Simulation summary

r2SCAN+U run on CaMnSi2O6 (C2/c) finished: largest local moment = 4.22 μB, J_s = 0.00 T, ferromagnetic stabilization energy relative to the lowest competing magnetic order = -9 meV per magnetic atom
r²SCAN run on nickel phosphide (NiP2) (C2/c, #15) finished: theoretical density = 4.58 g/cm^3, decomposition energy (negative if stable) = 51 meV atom⁻¹, E_coh = 4.19 eV atom⁻¹, DOS at E_F = 0.15 per eV per atom [lab value: NiP2 (pyrite, Pa-3): density 4.86 g/cm³ (298 K)]
r²SCAN run on copper magnesium zinc telluride (Cu2Mg9Zn14Te24) (Pm, #6) finished: magnetization M = 0.00 μ_B/atom
r²SCAN run on magnesium titanium vanadium oxide (MgTiVO4) (P4_122, #91), (001) slab finished: r2SCAN-calculated energy of nondissociative adsorption of CH4 = -0.26 eV
r²SCAN run on W-Ru-Ir compound WRu2Ir (P4/mmm, #123) finished: E_form = -0.18 eV atom⁻¹
r²SCAN run on PrPtSi (I41md) finished: E_form = -1.22 eV atom⁻¹
r²SCAN run on tantalum vanadium carbide (TaV3C) (Pnma, #62), Cu at infinite dilution finished: solution enthalpy ΔH_sol of copper = 1.13 eV, E_sol(Cu) at the solubility limit = 1.13 eV, lattice volume change per dissolved copper atom = -0.7 Å3, heat of solution at saturation minus that from the element = 0.00 eV
r²SCAN run on W-Fe-Ga compound W7Fe12Ga6 (R-3m, #166) finished: average surface energy of the equilibrium crystal shape = 1.88 J/m2, surface area fraction of the dominant form on the equilibrium crystal shape = 59 %, flatness of the Wulff polyhedron = 1, degree of elongation of the equilibrium particle shape = 1.27, sphericity of the equilibrium crystal shape = 0.92, formation energy E_f of 5 nm NPs = 0.269 eV atom⁻¹